Computed values

intermetallic MoCo (space group P2_1/m), (014) surface / DFT (r2SCAN) / surface energy 2.63 J/m²
Ti3C (space group Cm) / DFT (r2SCAN) / volume 14.2 Å³ per atom
manganese aluminum silicide Mn3Al2Si4 (space group Cmcm), double counting: fixed, bands: pbesol, kelvin: 600 / PBEsol+DMFT at 600 K with a fixed double counting, paramagnetic / paramagnet's gap by DMFT 0.0 eV / mass enhancement by DMFT 1.72 / electronic heat capacity coefficient γ by DMFT, per formula unit 18.1 mJ/(mol K²) / paramagnet's largest lasting local moment along one axis by DMFT 0.43 μB / largest instantaneous local moment along one axis by DMFT 1.90 μB
Ni3Mo2N4 (space group C2/m) / DFT (r2SCAN) / largest atomic moment 1.14 μB / magnetisation 0.00 T / size of the spin polarisation at Fermi level 0.00 % / lead of parallel spins over the best other order -62 meV per magnetic atom